At the DFT-PBE level, neutral B_{i} in α-Hf (calculated in a cell of 36 atoms) shows a maximum atomic displacement in the host lattice of 0.086 Å.
At the r2SCAN+rVV10 level, the zinc aluminum chromium sulfide Zn2Al3CrS8 (R-3m) shows a largest single-site spin moment (m_max) of 2.733 μ_B.
At the DFT-PBE level, Pb2SSe (Pmn2_1) (remark: doubtful: the gap is so narrow that the bands may be inverted) shows a harmonic average of the effective mass of holes over crystal directions of 0.109 m_e.
According to PET-MAD-S 1.6 (machine-learned potential), AsGa6PSb4 (Cm) has a formation energy of -0.3 eV per atom.
At the PW91 level, the (100) face of zirconium titanium carbide Zr4TiC5 (C2/m) (film thickness 14.2 Å) (remark: doubtful: it includes the strain energy of another functional's geometry) shows a surface energy σ of 3.7 J m⁻².
According to rev-vdW-DF2, B_{C} (next to 3 Ti and 3 Zr) in CNTiZr (R3m) (substituted fraction x = 1/8) has an electronic density of states near the Fermi level (within about 0.4 eV) of 0.334 states/eV per atom.
According to DFT-PBE, Si_{Ga} (site 1 of 4) in As3Ga4P (R3m) (-0.5% (0001) biaxial strain ({111} of the parent cubic lattice), 1 out of 16 replaced) has a length of lattice vector a of 4.001 Å, a cell length c of 39.47 Å, an average bond length at the dopant site (4 nearest neighbors) of 2.375 Å and a volume change per atom of 0.073 %.
According to DFT-r2SCAN, the indium gallium arsenide InGa3As4 (P3m1) has a volume of 24 Å³/atom.
According to r2SCAN+rVV10, Mo2SeTe7V2 (P3m1) has an electronic density of states near the Fermi level (within about 0.4 eV) of 0.266 states/eV per atom, a degree of spin polarisation around EF of 23.38 % and a largest single-site spin moment (m_max) of 1.174 μ_B.
At the DFT-PBEsol level, the magnesium zinc cadmium oxide Mg4ZnCdO6 (C2/m) shows a formation energy of -2.3 eV per atom.
According to DFT-r2SCAN, Cu (Fm-3m) has an electronic density of states near the Fermi level (within about 0.2 eV) of 0.281 states/eV per atom and an average electron speed at the Fermi level of 11.57 10⁵ m/s.
According to r2SCAN+D3(BJ), ScBr2Cl (Pm) has a static dielectric constant κ of 7.
At the DFT-PBEsol level, the (110) face of β-HgS (film thickness 10.4 Å) shows a surface energy σ of 0.2 J m⁻².
At the DFT-r2SCAN level, Cd2HgS2Te (P3m1) shows a formation energy of -0.5 eV per atom.
At the PET-MAD-S 1.6+D3(BJ) (machine-learned potential) level, GeN8SiSnZn4Zr (P1) shows a volume of 12 Å³/atom.
According to DFT-r2SCAN, zinc-blende SZn (F-43m) has a formation energy of -1.0 eV per atom. Experiment gives it a formation enthalpy of -206 kJ/mol (zincblende, 298.15 K).
At the MEAM (force field) level, Fe3CoNi2 (Pmmm) (remark: doubtful: it relaxed to a cell whose proportions differ from the given one's by over 8%) shows a VRH shear modulus G of 61.12 GPa and an E_Hill of 165.8 GPa.
At the DFT-PBE level, the (010) face of AlBN2 (Cm) (film thickness 4.0 Å) shows an average distance from each atom to its closest neighbor of 1.526 Å, a slab thickness d between the centres of the outermost atoms of 3.030 Å and a shortest interatomic distance d_min of 1.318 Å.
According to MACE-MPA-0 (machine-learned potential), intermetallic CoCuAl (I4mm) has a VRH shear modulus G of 64.18 GPa, an E_Hill of 168.7 GPa, a second-order elastic constant C11 of 188.3 GPa, a second-order elastic constant C12 of 135.7 GPa, a second-order elastic constant C13 of 131.5 GPa and a second-order elastic constant C33 of 184.8 GPa.
According to DFT-PBE, As2HgK8P2Zn (Pm) (remark: doubtful) has a harmonic average of the effective mass of holes over crystal directions of 2.131 m_e.
According to rSCAN, Sb_{Te} in HfSe3TeZr (P3m1) (substituted fraction x = 1/4) has an electronic density of states near the Fermi level (within about 0.4 eV) of 0.192 states/eV per atom.
According to optB88-vdW, a (001)-oriented film of intermetallic FeCo2 (thickness ≈ 8 Å, indexed as {0001} in the underlying hexagonal cell, Ru substituted for the outermost Fe) has a calculated VBM–CBM gap of 0.0 eV.
According to PW91, the (110) face of intermetallic Nb2RhGa (Pmmm) (film thickness 6.9 Å) has an electronic density of states near the Fermi level (within about 0.2 eV) of 0.817 states/eV per atom.
At the DFT-r2SCAN level, a neutral Ge-on-Si antisite (site 1 of 2) in SnSi2Ge3 (P3m1) (24-atom cell, from the pure elements) (remark: doubtful: it includes the strain energy of another functional's geometry) shows a formation energy E_f of -0.1 eV.